Computed values

Ge–Se bond scission in GeH2(OH)-SeGeH3, a molecular model of GeSe, via acidic hydrolysis with H3O⁺ in water, 3 additional explicit water molecules, 1 M etchant, associative mechanism / LC-ωPBE-D3(BJ)/SMD//B3LYP-D4 (remark: this method missed its lab check; in ωB97M-V/SMD it lies below a neighboring minimum, so is no barrier from that side; probably too high, as the hydronium must stay beside the bond) / Gibbs free energy change from the isolated reactants to the third transition state (coupled Ge-Se cleavage and H transfer) at 25 °C: 67.1 kJ/mol
the aqueous cleavage of the Si-Si bond of SiF3-Si(GeH3)3 (a cluster model of SiGe) by water, 3 further explicit waters, in pure water, associative path / ωB97M-V/SMD//B3LYP-D4 (remark: this method missed its lab check; in ωB97M-V/SMD it lies below a neighboring minimum, so is no barrier from that side) / ΔG‡ of TS3 (step with 2 H transfers) with respect to the separated reactants at 25 °C: 65.1 kJ/mol
aqueous Si-Ge scission with the HF/H3O⁺ pair as the etchant (SiH2(GeH3)-GeH3 cluster for SiGe), 3 extra explicit H2O, [preassociated etchant] = 1 M, associative mechanism / PBE0-D3(BJ)/SMD//B3LYP-D4 (remark: this method missed its lab check; in ωB97M-V/SMD it lies below a neighboring minimum, so is no barrier from that side) / ΔG‡ of TS3 (step with 2 H transfers) with respect to the separated reactants at 25 °C: 127.3 kJ/mol
the aqueous cleavage of the Si-N bond of Si(OH)3-NHSiH3 (a cluster model of silicon nitride) by OH⁻, 1 further explicit water, etchant at 1 mol/L, associative path / ωB97M-V/SMD//B3LYP-D4 (remark: this method missed its lab check; in ωB97M-V/SMD it lies below a neighboring minimum, so is no barrier from that side; with so few waters the separated reactants lie too high, so the etchant seems too reactive) / Gibbs free energy change from the isolated reactants to the third transition state (coupled Si-N cleavage and H transfer) at 25 °C: 16.7 kJ/mol
aqueous cleavage of the Si-Ge bond of Si(OH)-Ge at a corner of a ten-atom cage cut from silicon and capped with H, as on a (111) face, with Si elsewhere (a cluster model of SiGe) by HF, 3 additional explicit water molecules, 1 M etchant, associative mechanism / r²SCAN-D4/SMD//B3LYP-D4 (remark: this method missed its lab check; in ωB97M-V/SMD it lies below a neighboring minimum, so is no barrier from that side) / Gibbs free energy of TS3 (H transfer) relative to the separated reactants at 25 °C: 47.2 kJ/mol
aqueous-phase B–O bond scission by H2O, assisted by H3PO4, in the B(OH)F–OSi(OH)3 cluster model of borosilicate glass, 3 additional explicit water molecules, 1 M etchant, associative mechanism / PBE0-D3(BJ)/SMD//B3LYP-D4 (remark: this method missed its lab check) / Gibbs free energy of TS3 (H transfer) relative to the separated reactants at 25 °C: 23.9 kJ/mol / G_rel of the 3rd intermediate (adduct, T = 25 °C, zero at isolated reactants): 18.8 kJ/mol
H3PO4-assisted hydrolysis of the Si–Si bond in the silicon cluster model SiH(SiH3)F-SiH3 in aqueous solution, 3 additional explicit water molecules, 1 M etchant, associative mechanism / r²SCAN-D4/SMD//B3LYP-D4 (remark: this method missed its lab check; in ωB97M-V/SMD it lies below a neighboring minimum, so is no barrier from that side) / ΔG‡ of TS3 (step with 3 H transfers) with respect to the separated reactants at 25 °C: 82.9 kJ/mol
wet-etch step in which H3PO4 in water breaks the Ti-O bond of the TiO2 cluster model Ti(OH)2F-OTi(OH)3, explicit solvation by 3 further H2O, 1 mol dm⁻³ etchant, mechanism in which the metal first coordinates the new ligand / LC-ωPBE-D3(BJ)/SMD//B3LYP-D4 (remark: this method missed its lab check; the vibrations don't confirm a saddle; includes the metal's uptake of water; the metal may hold too few waters; forms with a further bridge, which can be much lower, were left out) / Gibbs free energy change from the isolated reactants to transition state 3 (titanium–oxygen bond scission) at 25 °C: -0.7 kJ/mol
the aqueous cleavage of the Si-N bond of SiF2-NH in the ring SiF2NH(SiH2NH) (a cluster model of silicon nitride) by F⁻, 3 further explicit waters, etchant at 1 mol/L, associative path / PBE0-D3(BJ)/SMD//B3LYP-D4 (remark: this method missed its lab check; no saddle was found, so a constrained structure stands in for it) / Gibbs free energy change from the isolated reactants to transition state 3 (silicon–nitrogen bond scission) at 25 °C: 2.0 kJ/mol
aqueous cleavage of the Si-O bond of SiF-O at a corner of the prism Si6O9, on the edge between its two triangles, whose other corners bear H (a cluster model of SiO2) by acid hydrolysis with H3O⁺, 3 additional explicit water molecules, 1 M etchant, associative mechanism / ωB97M-V/C-PCM//B3LYP-D4 (remark: this method missed its lab check; in ωB97M-V/SMD it lies below a neighboring minimum, so is no barrier from that side; probably too high, as the hydronium must stay beside the bond) / Gibbs free energy of TS3 (H transfer) relative to the separated reactants at 25 °C: 105.8 kJ/mol
HF/H3PO4 attack on the Si–O bond of Si(NH2)3–OSiH3 (SiON cluster model) in water, 3 extra explicit H2O, [preassociated etchant] = 1 M, associative mechanism / ωB97M-V/SMD//B3LYP-D4 (remark: this method missed its lab check; in ωB97M-V/SMD it lies below a neighboring minimum, so is no barrier from that side) / Gibbs free energy of TS3 (H transfer) relative to the separated reactants at 25 °C: -58.0 kJ/mol
rupture of the Si–N linkage of Si(OH)3–NHSiH3 (a molecular model of silicon nitride) on reaction with the F⁻ ion in water, 6 additional explicit water molecules, 1 M etchant, associative mechanism / ωB97M-V/C-PCM//B3LYP-D4 (remark: this method missed its lab check; in ωB97M-V/SMD it lies below a neighboring minimum, so is no barrier from that side) / Gibbs free energy of TS3 (H transfer) relative to the separated reactants at 25 °C: 40.1 kJ/mol / free energy of the Si–N bond-breaking transition state TS4 relative to the isolated reactants at 25 °C: 30.4 kJ/mol
wet-etch step in which HF in water breaks the Ga-As bond of the GaAs cluster model Ga(OH)2(H2O)-AsH2, explicit solvation by 4 further H2O, 1 mol dm⁻³ etchant, mechanism in which the metal first coordinates the new ligand / LC-ωPBE-D3(BJ)/SMD//B3LYP-D4 (remark: this method missed its lab check; in ωB97M-V/SMD it lies below a neighboring minimum, so is no barrier from that side; includes the metal's uptake of water; the metal may hold too few waters) / Gibbs free energy change from the isolated reactants to transition state 3 (gallium–arsenic bond scission) at 25 °C: 0.0 kJ/mol
the aqueous cleavage of the Sn-O bond of Sn(CH3)2(OH)-OSn(OH)2CH3 (a cluster model of a tin-oxo resist) by HF, 3 further explicit waters, etchant at 1 mol/L, a path on which the metal first binds the new group / ωB97M-V/SMD//B3LYP-D4 (remark: this method missed its lab check; no saddle was found, so a constrained structure stands in for it; includes the metal's uptake of water; the metal may hold too few waters; forms with a further bridge, which can be much lower, were left out) / Gibbs energy of the third transition state relative to the separated reactants (Sn-O forms and Sn-O breaks, 25 °C): -10.5 kJ/mol
Si(OH)2F–OSi(OH)3 + H2O (aqueous Si–O cleavage, SiO2 cluster model), 1 extra explicit H2O, pure water with no added etchant, stepwise via adduct / DLPNO-CCSD(T)/CBS//B3LYP-D4 plus ωB97M-V/SMD solvation (remark: this method missed its lab check; in ωB97M-V/SMD it lies below a neighboring minimum, so is no barrier from that side) / Gibbs free energy change from the isolated reactants to transition state 3 (silicon–oxygen bond scission) at 25 °C: 59.8 kJ/mol
reaction Si(OH)2F-OH + H3PO4 + H3O⁺ (Si–O cleavage, aq), 3 extra explicit H2O, [preassociated etchant] = 1 M, associative mechanism / r²SCAN-D4/SMD//B3LYP-D4 (remark: this method missed its lab check) / Gibbs free energy change from the isolated reactants to transition state 3 (silicon–oxygen bond scission) at 25 °C: 44.9 kJ/mol / Gibbs energy ΔG of the post-reactive complex relative to the reactants at infinite separation (25 °C): 17.6 kJ/mol